Simulation summary

Calculations on the Hᵢ-Li_{Ga} associate in β-gallium sesquioxide (C2/m) (net charge 0, electron spin 1/2, host Ga site with 4 bonds to O averaging 1.84 Å, symmetry close to C1) with HSE yield a net unpaired spin on all gallium atoms combined of -0.02 electrons, a net unpaired spin on all hydrogen atoms combined of 0.00 electrons, a net unpaired spin on all lithium atoms combined of 0.00 electrons and a net unpaired spin on all oxygen atoms combined of 1.02 electrons.